Calculated properties

## Cd4 Hg1 S1 Se4 (R3m, No. 160)
LDA results
volume: 26.4 Å³/atom